Calculated properties

formula & case & method & remark & result \\
\hline
methylated amorphous SiO2 (a model of SiOCH), with 2.8 Si-CH3 and 1.4 OH per nm², carrying the product of O-H* + Mo(C6H6)2 → O-Mo(C6H6)(C6H6·H)* & reaction Mo(C6H6)(C6H6·H)* + H2 → Mo(C6H6·H)(H2)* + C6H6 (with the co-reactant's H-H bond parted), 1.45 nm² cell, gas at 10 Pa & transition-state theory on rev-vdW-DF2//r2SCAN+rVV10 & not checked against measurements; a lower path may exist; one patch of a glass that a learned potential made; the slab may have a lower form & E$_{a}$(from adsorbed state, 250 °C) in the Arrhenius rate law 0.80 eV; log10 of the surface reaction rate constant relative to the adsorbed state, k in s⁻¹, T = 250 °C 3.5; log10 of the reactive uptake coefficient at 250 °C -9.3 \\
a-HfO$_{2}$ with an OH site density of 6.7 sites/nm² & reaction HfCl4 → HfCl3* + Cl* at a full inhibitor layer of butanoic acid (bound by nPrCOOH + OH* → C4H7O2* + H2O; 5.0 per nm²), 1.19 nm² periodic slab, gas held at 10 Pa & transition-state theory on optB88-vdW//r2SCAN+rVV10 & not checked against measurements; from a constrained structure, not a true saddle; one patch of a glass that a learned potential made; the inhibitors move aside, over an unknown barrier; the top may be a constrained point on the way into the layer; the top of the way in, as none of the reaction's own was located; with estimated vibrations & E$_{a}$(from adsorbed state, 250 °C) in the Arrhenius rate law 1.50 eV; log10 of the surface reaction rate constant relative to the adsorbed state, k in s⁻¹, T = 250 °C -3.0; log10 of the site-normalised forward rate (s⁻¹) at 250 °C, reverse step neglected -10.5 \\
bare Ru(0001) & reaction Ru(tmm)(CO)3 → Ru(tmm)(CO)3* (between the inhibitors; Ru(tmm)(CO)3 = tricarbonyl(trimethylenemethane)ruthenium) at a full inhibitor layer of (dimethylamino)dimethyl(octyl)silane (bound by SiMe2(nOct)(NMe2) → SiC12H28N* + ½ H2; 1.9 per nm²), 1.57 nm² cell, gas at 10 Pa & transition-state theory on optB88-vdW//r2SCAN+rVV10 & not checked against measurements; from a constrained structure, not a true saddle; the top may be a constrained point on the way into the layer; with estimated vibrations & E$_{a}$(from adsorbed state, 250 °C) in the Arrhenius rate law 0.49 eV; log10 of the surface reaction rate constant relative to the adsorbed state, k in s⁻¹, T = 250 °C 7.3; log10 of the rate constant of the reverse reaction in s⁻¹ at 250 °C -5.7; log10 of the reactive uptake coefficient at 250 °C -0.3 \\
W(110)-(2×1)-O (0.5 ML, threefold hollow sites) & reaction Ru(tmm)(CO)3 → C7H5O3Ru* + H* (by C-H scission, on the surface's metal atoms; Ru(tmm)(CO)3 = tricarbonyl(trimethylenemethane)ruthenium), 1.13 nm² periodic slab, gas held at 10 Pa & transition-state theory on rev-vdW-DF2//r2SCAN+rVV10 & this method missed its lab check on sticking probabilities; a bond of the adsorbed molecule is much longer than in the gas; a lower, reacted state exists; a structure isn't fully relaxed; the saddle may be that of another motion & E$_{a}$(from adsorbed state, 250 °C) in the Arrhenius rate law 1.00 eV; log10 of the surface reaction rate constant relative to the adsorbed state, k in s⁻¹, T = 250 °C 5.0 \\
bare TiN(100) & reaction [C6H5N]H* + MoO2(acac)2 → [C6H5N]MoO2(acac)* + Hacac (MoO2(acac)2 = bis(acetylacetonato)dioxomolybdenum) at a full inhibitor layer of aniline (bound by aniline → C6H6N* + ½ H2; 4.5 per nm²), less one molecule per cell,, 1.78 nm² cell, gas at 10 Pa & transition-state theory on optB88-vdW//r2SCAN+rVV10 & not checked against measurements; from a constrained structure, not a true saddle; its electronic state is in doubt; the top may be a constrained point on the way into the layer; with estimated vibrations & E$_{a}$(from adsorbed state, 250 °C) in the Arrhenius rate law 0.61 eV; log10 of the surface reaction rate constant relative to the adsorbed state, k in s⁻¹, T = 250 °C 6.2; log10 of the rate constant of the reverse reaction in s⁻¹ at 250 °C 11.0; log10 of the reactive uptake coefficient at 250 °C -2.6 \\
bare Cu(111) & reaction [C4H9S]* + HfCp2Me2 → Me* + [C4H9S]Hf(C5H5)2Me (HfCp2Me2 = bis(cyclopentadienyl)dimethylhafnium) at a full inhibitor layer of butanethiol (bound by BuSH → C4H9S* + ½ H2; 6.1 per nm²), less one molecule per cell,, 1.48 nm² cell, gas at 10 Pa & transition-state theory on optB88-vdW//r2SCAN+rVV10 & not checked against measurements; a structure isn't fully relaxed; from a constrained structure, not a true saddle; with estimated vibrations & E$_{a}$(from adsorbed state, 250 °C) in the Arrhenius rate law 3.93 eV; log10 of the surface reaction rate constant relative to the adsorbed state, k in s⁻¹, T = 250 °C -25.9; log10 of the reactive uptake coefficient at 250 °C -37.0 \\